DFT results

- Tl3BS3 in P21/m: DFT-r2SCAN electronic permittivity by r2SCAN 7.75
- Ca2InN in Cmcm: DFT-r2SCAN density 3.95 g/cm³, energy above competing phases -14 meV/atom, cohesive energy 3.68 eV/atom, states at Fermi level 0.28 per eV per atom [experiment: Ca2InN (orthorhombic): density = 3.915 g/cm³ (single crystal, 160 K, X-ray density from lattice parameters)]
- Tl2ThTe3 in C2/m: r2SCAN+rVV10 density 7.68 g/cm³, energy above competing phases -30 meV/atom, cohesive energy 4.02 eV/atom
- Ti3SbN in Cmcm: DFT-r2SCAN energy of formation -1.1 eV per atom